DFT results

## Nb12SeS3 (Fm-3)
MS-PBEl results
remark: doubtful: it includes the strain energy of another functional's geometry
mixing enthalpy with respect to Pm-3n Nb3S and Pm-3n Nb3Se: 2.888 meV per atom

## Nb12Se3S (Fm-3, cubic)
MS-PBEl results
remark: doubtful: it includes the strain energy of another functional's geometry
mixing enthalpy with respect to Pm-3n Nb3S and Pm-3n Nb3Se: 2.733 meV per atom